Computed values

bare Mo(110), O atom (in C5MoO5; bonded to C, and to 3 Mo of the surface) of the adsorbed product of the step Mo(CO)6 → Mo(CO)5* + CO*, coverage 0.89 per nm² by RPBE ΔSCF on r2SCAN+rVV10 geometries (remark: its lab check passed, but had no case like this; the product may have lower forms) => core-level O 1s binding energy (from the Fermi level, calibrated to one measured line) 531.77 eV
reaction Al(CH3)2* + CuCl* → Al(CH3)2Cl* + Cu* on Cu(111) by harmonic transition-state theory on rev-vdW-DF2 (remark: this method missed its lab check on barriers; the path may rise further; a lower minimum lies just before the saddle; only an estimate, as no saddle converged) => log10 of the forward rate constant in s⁻¹ (200 °C, per site at unit coverages) 12.8, log10 of the forward rate constant in s⁻¹ (300 °C, per site at unit coverages) 12.7, log10 of the forward rate constant in s⁻¹ (400 °C, per site at unit coverages) 12.7
otherwise H-covered Ge(110), reaction Br* + H* → HBr(g) (recombinative desorption) at two bonded surface atoms (Ge-Br and Ge-H), 1.36 nm² cell by transition-state theory on RPBE//r2SCAN+rVV10 (remark: r2SCAN+rVV10 missed its lab check on barriers; the products lie above the transition state) => log10 of the rate constant of crossing the barrier in s⁻¹ (300 °C) -0.9, log10 of the rate constant of crossing the barrier in s⁻¹ (400 °C) 1.2, log10 of the rate constant of crossing the barrier in s⁻¹ (500 °C) 2.8
splitting of surface-bound SiCl4 into adsorbed SiCl3 and one chlorine adatom on the silicon-terminated (111) face of C54-structure TiSi2 precovered with 8.8 extra silicon atoms per square nanometer, in-plane cell area 1.36 nm² by RPBE//rev-vdW-DF2 (remark: DFT didn't follow the whole path; it binds differently on the clean surface) => energy of the transition state less that on the clean surface, both relative to the gas 0.12 eV